Simulation summary

silylation channel of the gas-phase MoCl$_{4}$ + Si$_{2}$H$_{6}$ reaction leading to Mo(SiH$_{3}$)Cl$_{3}$ + SiH$_{3}$Cl / PBE0-D3(BJ)//ωB97X-D3(BJ) (remark: not checked against measurements) / H(products) − H(reactants) at 298 K -3.8 kJ/mol
In-Ga-Zn oxide (amorphous, 4:2:3 metal atomic ratio), O atom (bonded to 3 Ga and 1 Zn; 3.95 Å from the defect) at interstitial H (charge +1; as a hydroxyl; nearest metals Zn at 2.5 Å, In at 2.6 Å, In at 2.9 Å, In at 3.1 Å and Ga at 3.2 Å) / LAK on r2SCAN geometries (remark: such values missed their lab check; a learned potential made the glass) / ¹⁷O quadrupolar coupling constant C_Q 2.58 MHz
clean TiSi$_{2}$(001) with the C54 structure, reaction AcOH → OAc* + H* (by O-H scission, with further changes of bonds; AcOH = acetic acid), 1.57 nm² cell / rev-vdW-DF2//r2SCAN+rVV10 (remark: r2SCAN+rVV10 missed its lab check on barriers; its electronic state is in doubt; other bonds change too; the slab has a lower form) / ΔE$_{TS}$ (vs. separated reactants) -1.25 eV
bulk MgCl2 [R-3m], etch reaction MgCl2(s) + 2 HNMe2(g) → Mg(NMe2)2(g) + 2 HCl(g) / RPBE//r2SCAN+rVV10 (remark: only r2SCAN+rVV10 has a lab check's verdict) / overall reaction energy per atom removed 4.75 eV
As_Si defect in the topmost plane of the Si-terminated (111) surface of CoSi$_{2}$ / RPBE on rescaled rev-vdW-DF2 geometries (remark: the same calculation in rev-vdW-DF2 missed its lab check on pure metals; the thin clean slab is slightly more stable with its upper planes slid) / As-on-Si defect formation energy E$_{f}$ (chemical potentials: gas-phase AsH$_{3}$ − 3/2 H$_{2}$ for As, elemental solid for Si) -0.91 eV / energy of segregation from the corresponding site 6.1 Å deep to this site (negative if favorable) -1.36 eV
bcc Mo(110) / 4 atomic planes of hcp Ti(0001) / bcc W(110) junction, listed from the bottom up, matched at 15:14:15 surface cells, strained by up to 1.2%, close-packed rows parallel / PBEsol with spin–orbit coupling + Landauer transport (remark: the same calculation in r2SCAN missed its lab check on sharp joins of pure metals; an idealized interface) / resistance–area product (RA) 3.17 fΩ m² / average probability that an electron coming from the lower Mo is reflected 80.0 % / mean probability of electron backscattering into the upper W for incidence from that side 68.7 % / Landauer conductance divided by cross-sectional area 0.2349 ×10¹⁵ S/m²
α-cristobalite SiO2(101) with 4.9 single silanols per nm², F atom (in a molecule with no bond to the surface; bonded to H; accepting 2 H bonds from O, donating an H bond to O) of intact adsorbed HF, coverage 0.61 per nm² / HSE06 ΔSCF on r2SCAN+rVV10 geometries (remark: its lab check passed, but had no case like this) / F 1s XPS peak position on a binding-energy scale zeroed at the adsorbate-free surface's vacuum level and calibrated with one measured line 692.48 eV
atomic H adsorbed on hydroxylated monoclinic HfO2(-111), with 2.3 terminal OH and 2.3 bridging OH per nm², coverage 0.76 per nm² / ωB97M-V//r2SCAN+rVV10 (remark: not checked against measurements; a bond of the surface opens) / adsorption energy, negative when adsorption is favourable -0.63 eV / energy of adsorption from half an isolated H$_{2}$ molecule 1.73 eV
RuHCl3(a) → RuCl3(a) + H(a) on the Ru(0001) facet / r2SCAN+rVV10//rev-vdW-DF2 (remark: this method puts whole depositions too far uphill) / reaction energy relative to isolated adsorbed species, without coadsorbate interactions 0.30 eV
GeSi3 [P-4m2], B on Si's site, an ordered alloy, on the 1c site with 4 Si neighbours at a mean 2.36 Å / HSE06 + a hydrogenic model with r2SCAN's band mass (remark: this method missed its lab check) / (0/-1) thermodynamic transition level above the valence band edge 0.03 eV / (0/-1) thermodynamic transition level below the conduction band edge 0.90 eV
complexation of [Ge(OH)$_{4}$] by Cl⁻ in water that consumes H⁺ and yields [GeCl(OH)$_{3}$] plus H$_{2}$O / ωB97M-V/SMD//B3LYP-D4 with 12 explicit outer waters (remark: not checked against measurements, and ωB97M-V/SMD's mean absolute error on binding constants is 1.8 log units) / log K value for the reaction at 25 °C -2.9 / Δ$_{r}$G⦵(25 °C) 16.5 kJ/mol
the gas-phase ion-pair formation e⁻ + MeCH=NH → CH3CNH⁺ + H⁻ + e⁻, parent molecule: ethanimine / ωB97M-V//ωB97X-D3(BJ) (remark: not checked against measurements) / thermochemical onset at 0 K 9.44 eV